{"formula": "Si(100)-(2×1) with two F atoms per dimer, one at each end", "case": "surface Si atom (bonded to 3 Si, and to C of the adsorbate; 1.5 Å below the adsorbate-free surface's top heavy atom) beside reacted AlMe3 (split into C2H6AlF (with F from the slab, on F) and CH3 (on Si)), coverage 0.85 per nm²", "xc": "r2SCAN+rVV10", "remark": "other products may be lower", "smallest bond length d(Si–Si) [Å]": 2.35, "longest Si–Si bond length [Å]": 2.41, "silicon–carbon bond distance to the adsorbate [Å]": 1.88}